Benchmark for chalcopyrite CuInSe2 (I-42d)

### Lattice constant c
| source | value | notes |
|---|---|---|
| DFT-HSE06 | 11.72 Å | calculated |
| DFT-PBEsol | 11.6 Å | calculated |
| DFT (LDA) | 11.47 Å | calculated |
| rev-vdW-DF2 | 11.74 Å | calculated |
| HSEsol | 11.58 Å | calculated |
| BEEF-vdW | 11.92 Å | calculated |
| vdW-DF-cx | 11.66 Å | calculated |
| revTPSS | 11.68 Å | calculated |
| DFT-PBE | 11.81 Å | calculated |
| PBE0 | 11.71 Å | calculated |
| revPBE | 11.92 Å | calculated |
| LAK | 11.86 Å | calculated |
| r²SCANh | 11.66 Å | calculated |
| RPBE | 11.96 Å | calculated |
| measured | 11.564 Å | chalcopyrite |
| measured | 11.56 Å | chalcopyrite, 298 K |